Calculated properties

* Nb2MoW3Cr2N4 (I4mm, No. 107): SCAN+rVV10 magnetic moment 0.27 μB per atom
* Co3NiCu2 (P-6m2, No. 187), (11-20) surface, 6.2 Å thick layer: HISS magnetic moment 1.15 μB per atom
* Sr3MnN3 (P63/m, No. 176), (0001) surface, 5.2 Å thick layer: r²SCAN magnetic moment 0.14 μB per atom
* MgSnCoF6 (P312, No. 149), (11-20) surface, 8.0 Å thick layer: HISS magnetic moment 0.33 μB per atom
* Mn3Fe9Co2Ni (Cm, No. 8): HSE06 magnetic moment 2.68 μB per atom
* Sm2O2S (P-3m1, No. 164): HSE06 magnetic moment 2.00 μB per atom
* BaIrO4 (C2/c, No. 15): PBEsol magnetic moment 0.17 μB per atom
* VCrFe2 (F-43m, No. 216), (1 1 0) surface, 6.0 Å thick layer: r²SCAN (remark: doubtful) magnetic moment 1.14 μB per atom